Within HSE03, Mn5Co(100) surface (space group Cmmm) (t_film = 3.5 Å) is found to have a calculated electronic band gap of 0.00 eV.
Within PBEsol, MgVN2 (space group R-3m) is found to have a D(E) averaged from about 0.2 eV below to about 0.2 eV above EF of 0.572 states/eV per atom, a Fermi-surface average of vF of 2.949 10⁵ m/s, a spin polarization around the Fermi energy of 8.60 % and a maximum local spin moment of 0.128 μ_B.
YCuAs2(100) surface (space group I4/mmm) (t_film = 5.8 Å) was studied in GAM, where its calculated electronic band gap equals 0.00 eV.
Within PET-MAD-S 1.6 (machine-learned potential), the (101) surface of La2BiTe (space group I41/amd) (11.6 Å film) is found to have a specific surface energy of 0.80 J/m^2.
Within PBEsol, a neutral vacant zinc site (site 4 of 6) in MgZn6O7 (space group Cm) (cell size N_atoms = 28) (remark: doubtful: the moment doesn't fit the electron count, so bands are partly filled on this k-mesh) is found to have a net spin magnetic moment per cell of 1.669 μ_B and a maximum local spin moment of 0.287 μ_B.
ScAu4 (space group I4/m) was studied in HSE03, where its D(E) averaged from about 0.2 eV below to about 0.2 eV above EF equals 0.249 states/eV per atom.
Within TM, Mg3SiGe (space group Pmc2_1) is found to have a D(E) averaged from about 0.4 eV below to about 0.4 eV above EF of 0.286 states/eV per atom and a ΔE_mix vs. P4/mbm Mg3Si2 and P4/mbm Mg3Ge2 of -0.105 meV/atom.
Within PBE0, neutral hydrogen in an interstitial position in ZrVO4 (space group P2/c) (cell size N_atoms = 24) (remark: doubtful) is found to have a calculated largest eigenvalue gap in the neighborhood of the Fermi level of 2.523 eV.
Ag2HgBr4 (silver tetrabromomercurate) (space group I-4) was studied in PBEsol, where its Debye temperature from elastic constants equals 90.54 K.
Within PET-OMAD-S (machine-learned potential), a neutral vacant antimony site (next to 4 Ga) in InGa4As2Sb3 (space group Cm) (30-atom host supercell, chemical potentials taken from the elemental phases) is found to have a defect formation enthalpy ΔHf of 2.75 eV.
Within WC, the (101) surface of Nb4CrSi3 (space group I4/mcm) (10.9 Å film) (remark: doubtful: it includes the strain energy of another functional's geometry) is found to have a specific surface energy of 2.56 J/m^2.
Within rev-vdW-DF2, ZrW2O8 (zirconium tungstate) (space group P-3m1) is found to have a maximum zone-centre phonon frequency ω_max of the modelled cell of 1017 cm⁻¹.